DFT results

AlGa3As3Sb (space group Cm, no. 8) by HSE06 hybrid DFT => E_mix (ref. Ga4As3Sb and Al4As3Sb, both Pm) 1.609 meV atom⁻¹